First-principles data

At the r2SCAN+rVV10 level, amorphous In0.4Sn0.37Zn0.23O1.57 (remark: a learned potential made the glass) shows a density of 6.638 g/cm³, a Young's modulus of 117 GPa, a mean coordination of the cations of 5.57, a mean bond length of 2.102 Å and a formation energy of -1.75 eV/atom.
At the r2SCAN+rVV10 level, amorphous Al0.32Ta0.07Te0.61O1.875 (remark: a learned potential made the glass) shows a density of 5.033 g/cm³, a Young's modulus of 58.1 GPa, a mean coordination of the cations of 4.12, a mean bond length of 1.880 Å and a formation energy of -1.86 eV/atom.
At the r2SCAN with HSE06's shift level, amorphous In0.44Sn0.27Ga0.23Si0.06O1.665 (remark: a learned potential made the glass) shows a refractive index at 633 nm of 2.015.
At the r2SCAN+rVV10 level, amorphous La0.44Ti0.35Hf0.21O1.78 (remark: a learned potential made the glass) shows a density of 6.136 g/cm³, a Young's modulus of 92.5 GPa, a mean coordination of the cations of 6.36, a mean bond length of 2.250 Å and a formation energy of -3.64 eV/atom.
At the r2SCAN+rVV10 level, amorphous Al0.43B0.23P0.22Si0.12O1.78 (remark: a learned potential made the glass) shows a density of 2.417 g/cm³, a Young's modulus of 66.1 GPa, a mean coordination of the cations of 3.90, a mean bond length of 1.625 Å and a formation energy of -2.82 eV/atom.
According to r2SCAN, amorphous SiBCaOxNy (Si:B:Ca = 58:21:21, O:N = 71:29) (remark: a learned potential made the glass) has a static dielectric constant of 7.60.
At the r2SCAN with HSE06's shift level, amorphous Ta0.34Zr0.3Y0.2Sc0.16O1.99 (remark: a learned potential made the glass) shows a computed Tauc gap of 4.91 eV and a refractive index at 633 nm of 2.124.
According to a learned potential, amorphous Ga0.06Ge0.06As0.24Se0.64 has a density of 4.242 g/cm³, a number density of 33.15 atoms/nm³ and a mean coordination of 2.51.